Calculated properties

crystal	space group	system	method	remark	result
Y₃Pt	Pnma, No. 62	-	MACE-MPA-0 (machine-learned potential)	-	volume 28 Å³/atom
In₂Ga₃P₄As	Imm2, No. 44	(100) slab, 8.0 Å film	DFT-PBEsol	-	surface energy 0.7 J/m2
Hg3InGa2Te3I3	P31m	-	rVV10	-	bulk modulus 24 GPa
VTa₄NbC₆	P3m1, No. 156	neutral tantalum vacancy defect (Va(Ta)) (site 1 of 4), 48-atom cell	HSEsol	-	density of states within about 0.4 eV of the Fermi level 0.271 states/eV per atom
CaPtSn	P31m, No. 157	neutral interstitial carbon (Cᵢ), 27-atom cell	DFT-r2SCAN	-	largest shift of a host atom 0.245 Å
Mg₂CdN₂	I4/mmm, No. 139	(110) slab, 4.4 Å film	r2SCAN+rVV10	-	electron affinity 3.5 eV
Ta₃V₂C₅	R3̄m, No. 166	-	DFT-HSE06	-	density of states within about 0.4 eV of the Fermi level 0.335 states/eV per atom
Sc₂VPt₉	P4/mmm, No. 123	-	TASK	doubtful	largest spin moment on one atom 1.795 μB
BaHfSe3	Cmcm	(001) surface, 5.2 Å film	DFT-r2SCAN	-	calculated smallest direct gap 1.782 eV
sulphotsumoite (Bi₃Te₂S)	-	substitutional antimony impurity at the bismuth site (Sb(Bi)) (next to 6 Te), 1 in 18	r2SCAN+D3(BJ)	-	lattice constant a 4.316 Å; lattice constant c 23.79 Å; mean distance from the doped site to its 6 nearest neighbours 3.096 Å; change in volume per atom -0.368 %
SrPdMnGe2	I-4m2	(100) surface, 8.5 Å film	PET-OMat-S (machine-learned potential)	-	surface energy 1.0 J/m2
BaLa₂Co	P3̄m1, No. 164	-	DFT-PBEsol	-	density of states within about 0.4 eV of the Fermi level 1.024 states/eV per atom; shear modulus (Hill average) 9.75 GPa; Young's modulus (Hill average) 25.51 GPa; elastic constant C11 45.01 GPa; elastic constant C12 19.80 GPa; elastic constant C13 11.43 GPa
Co₃Ni₂Cu₂	R3m, No. 160	substitutional iridium impurity at the cobalt site (Ir(Co)) (next to 9 Co and 3 Ni), 8.33% Ir	DFT-r2SCAN	-	density of states within about 0.4 eV of the Fermi level 0.818 states/eV per atom; spin polarisation near the Fermi level -61.06 %; net spin moment of the cell 26.48 μB; largest spin moment on one atom 1.953 μB
Mg₂HgZnSe₄	I4̄2m, No. 121	-	N12	doubtful: it includes the strain energy of another functional's geometry	formation energy -0.7 eV/atom
Mg₂Rh₅CoB₂	P4/mbm, No. 127	neutral cobalt vacancy defect (Vac(Co)), 40-atom cell	AM05	-	density of states within about 0.4 eV of the Fermi level 0.604 states/eV per atom; spin polarisation near the Fermi level -29.69 %; net spin moment of the cell 8.44 μB; largest spin moment on one atom 2.024 μB
kesterite Cu2ZnSnSe4	I-4	Mo substituting for Sn, 1 in 4	r2SCAN+rVV10	-	net spin moment of the cell 2 μB; largest spin moment on one atom 1.488 μB
La₂Au₃GaAl₄	C222, No. 21	-	DFT-HSE06	-	density of states within about 0.4 eV of the Fermi level 0.364 states/eV per atom
PtTe₅	Cmmm, No. 65	(100) slab, 8.2 Å film	DFT-PBEsol	doubtful	density of states within about 0.2 eV of the Fermi level 0.612 states/eV per atom
Pd₃Zn₂O₈	C2/m, No. 12	neutral palladium self-interstitial (Pdᵢ), 26-atom cell, from the pure elements	AM05	doubtful: it includes the strain energy of another functional's geometry	formation energy 2.3 eV
WSnS2Te2	Cm	-	rVV10	-	formation energy -0.2 eV/atom
Au3CuIn	P21/c	(001) surface, 12.5 Å film	DFT-PBEsol	-	surface energy 1.1 J/m2
Sr₃TaGa₂O₉	P3̄m1, No. 164	-	optB88-vdW	-	density of states within about 0.4 eV of the Fermi level 0.459 states/eV per atom
ScHf₂Pt₉	P4/mmm, No. 123	substitutional yttrium impurity at the hafnium site (Y(Hf)), 1 in 8	DFT-r2SCAN	-	substitution energy 0.3 eV
AgCoCl3	Cmc21	sheet, 2 layers	HSE06+D3	not the ground state	mean distance to the nearest neighbour 2.342 Å; height between the outermost atoms 18.54 Å; mean spacing of the layers 10.35 Å
Hf₂RuSi₂	P4/mbm, No. 127	neutral hafnium vacancy defect (Vac(Hf)), 30-atom cell	DFT-PBEsol	-	density of states within about 0.4 eV of the Fermi level 0.439 states/eV per atom
KAg₂VO₄	I4̄2m, No. 121	(100) slab, 14.5 Å film	DFT-r2SCAN	-	ionization energy 5.4 eV
Zr₂Sn	Pnma, No. 62	(001) slab, 9.1 Å film	DFT-HSE06	-	calculated band gap 0.0 eV
FeAuZn	P4/nmm, No. 129	substitutional nickel impurity at the iron site (Ni(Fe)), 1 in 8	DFT-r2SCAN	-	substitution energy -0.2 eV
La₄CuZn	P4/mmm, No. 123	neutral lanthanum on the zinc site (La(Zn)), 24-atom cell, from the pure elements	r2SCAN+SOC	doubtful: it includes the strain energy of another functional's geometry	formation energy 1.3 eV
CrRu₅Al₄	P4/mmm, No. 123	-	AM05	-	net magnetic moment 0.1 μB/atom
HfTi4C5	I4/mmm	-	DFT-PBEsol	-	lowest optical phonon at the zone centre (negative if imaginary) 128.5 cm⁻¹
Cs₄Na₂Li₂TeSe₃	Fmm2, No. 42	-	DFT-PBEsol	-	hole mass (harmonic mean over directions) 0.912 m_e; shear modulus (Hill average) 9.43 GPa; Young's modulus (Hill average) 24.31 GPa; highest zone-centre vibration of the computed cell 285.4 cm⁻¹; energy of mixing from Cs2NaLiTe2 and Cs2NaLiSe2 in the P-4m2 structure 8.581 meV/atom; Poisson's ratio (Hill average) 0.289